Computed values

formula, symmetry, theory, shear modulus [GPa], Young's modulus [GPa]
Cs2BaXeO6, Fm-3m, r2SCAN, 33.2, 85.4